DFT results

SrZrO₃ perovskite with 2 Sc on Zr sites and 1 oxygen vacancy per 8 f.u., lowest-energy configuration found, zero stress, space group Pm by DD-PBE0 on r²SCAN+rVV10 geometries (remark: not checked against measurements) -> calculated energy gap 5.1 eV
bare (110)-oriented tantalum surface, W atom (in Cl4W; bonded to 4 Cl, and to 4 Ta of the surface) of the adsorbed product of the step WCl5 → WCl4* + Cl*, adsorbate coverage of 0.81 per nm² by r²SCAN ΔSCF on r²SCAN+rVV10 geometries (remark: not checked against measurements; the product may have lower forms; less sure for a transition metal in a compound) -> E_B(W 4f7/2) + Φ(adsorbate-free surface) − E_B(W 4f7/2 of W bonded to 6 F in gas-phase WF₆) -9.91 eV, tungsten 4f7/2 chemical shift (initial-state part, relative to tungsten bonded to 6 F in WF₆ vapour, after adding the work function of the surface without adsorbates) -5.59 eV, final-state (FS) term of the W 4f7/2 CLS (ref. W bound to 6 F in WF₆ gas, adsorbate-free surface WF added) -4.32 eV
substitutionally Cl-doped HfS₂ (P-3m1, 5.56% of S sites, 1.7×10²¹ cm⁻³), bulk layered compound, periodic impurities in the neutral charge state, lattice vectors from r2SCAN+rVV10 before doping, SOC off by r²SCAN on r²SCAN+rVV10 geometries (remark: the same calculation in HSE06 missed its lab check) -> calculated doping-induced change in the separation of the host-like conduction and valence band edges 0.124 eV
B1 magnesium monoxide, Ti_Mg-Ga_Mg pair, charge -1, spin 1, about C2v symmetry, nucleus: O with 5 Mg at 2.03 to 2.11 Å and 1 Ti at 2.20 Å, 2.2 Å from the atom with the most spin, mean of 2 alike by DD-PBE0 on HSE06 geometries -> isotropic part of the ¹⁷O hyperfine tensor 0.43 MHz, electron–nuclear dipolar coupling constant T for ¹⁷O (A∥ = A_iso + 2T) 1.80 MHz, ¹⁷O quadrupolar coupling constant C_Q -0.41 MHz, N↑ − N↓ in the atom's Voronoi cell 0.057 electrons
amorphous phase of Zn₂SiO₄, reaction Si-O + NH3 → Si-NH2 + H-O of one molecule with one Si-O bond, attack at Si with 4 O nearest neighbors, breaking a typical 1.61 Å bond to O, which has 1 Si and 2 Zn neighbors and bond angles of 108° and 143° with that bond by r²SCAN+rVV10 (remark: a learned potential made the glass; the attacked bond doesn't fully break) -> calculated zone-center band gap of the transition-state supercell 2.58 eV, calculated Γ-point band gap of the product supercell 2.69 eV
single Ti atom adsorbed at an A-type, square-microfaceted step of Al(111) by transition-state theory on RPBE with r²SCAN+rVV10's prefactor (remark: the same calculation in r2SCAN+rVV10 missed its lab check on barriers; the adatom is metastable, as it's lower once it enters or rearranges the surface) -> hop-over (roll-over) step-descent rate per path at 25 °C 0.0077 s⁻¹, hop-over (roll-over) step-descent rate per path at 100 °C 7.0 s⁻¹, hop-over (roll-over) step-descent rate per path at 250 °C 16000 s⁻¹, hop-over (roll-over) step-descent rate per path at 400 °C 1.2e+06 s⁻¹
4H-SiC(0001) slab whose top Si atoms each carry one OH, ordered monolayer of the aminosilane C10H16F9NSi (O-H* + R-SiMe2(NMe2) → O-SiMe2R* + HNMe2, R = 1H,1H,2H,2H-perfluorohexyl), molecules packed at 2.04 per nm², 1 to a cell by rev-vdW-DF2 (remark: this kind of calculation missed its lab check; on the hexagonally stacked one of this polytype's two terraces; such changes were mostly too negative; the uncoated slab has two close forms, which differ in work function) -> ΔΦ (vacuum level shift, no band bending) 0.51 eV
gaseous LaCp2(SiH3), name: bis(cyclopentadienyl)(silyl)lanthanum by ωB97X-D3(BJ) -> Hirshfeld charge q(La) 0.65 e, Hirshfeld charge per Cp ligand -0.14 e, Hirshfeld charge of the silyl group -0.36 e
gallium monoarsenide (GaAs) in #216, substitutional Zn on the Ga site at a perfect screw dislocation, Burgers vector 1/2⟨110⟩, line along ⟨110⟩, core structure: glide set, reconstructed with a double period, one defect per 16.0 Å of line by r²SCAN -> distance between Zn and its closest neighboring atom at the core, charge -1 2.45 Å, Löwdin atomic charge of Zn at the dislocation core (defect charge state -1) 1.24 e, distance of the lowest-energy site from the dislocation core centre, charge state -1 2.8 Å, ΔV/V (Voronoi) of its most favorable site in the clean core (q = -1) 5.7 %
amorphous In-Ga-Zn oxide (In:Ga:Zn = 5:1:3), In atom (with a share of the trapped electrons; neighbours O at 2.10, 2.17, 2.21 and 2.33 Å; nearest metal In at 2.90 Å; 1.83 Å from the defect) at an O vacancy with one H 2.5 Å away (charge -1; as H on metal; the missing O was bonded to 3 In and 1 Zn; the metals nearest to the vacant site are In at 1.6 Å, In at 1.8 Å, Zn at 2.7 Å, In at 2.7 Å and In at 3.3 Å) by r²SCAN ΔSCF (remark: not checked against measurements; a learned potential made the glass; metals trap two of the electrons, and in HSE06 such forms are almost never as stable as charge +1; without the cell's charged background, about 0.2 eV higher per unit of positive charge) -> indium 3d core-level binding energy minus its mean value in the film without defects -0.26 eV
rutile GeO2 (P42/mnm) doped with Ce on 6.25% of the Ge sites (2.2×10²¹ cm⁻³), neutral dopant array, unrelaxed cell (undoped r2SCAN lattice), site symmetry mmm, SOC off by LAK on r²SCAN geometries (remark: not checked against measurements; another form is close in energy, and other methods may prefer it) -> number of itinerant carriers in the host bands per dopant 0.00
bare (100)-oriented copper surface, C atom (bonded to H and 2 C, and to Cu of the surface) of intact adsorbed acetylacetone (enol), adsorbate coverage of 0.99 per nm² by RPBE ΔSCF on r²SCAN+rVV10 geometries (remark: not checked against measurements) -> core-level C 1s binding-energy shift (relative to C bonded to H and 2 C in gaseous Hacac, after adding the adsorbate-free surface's work function) -1.54 eV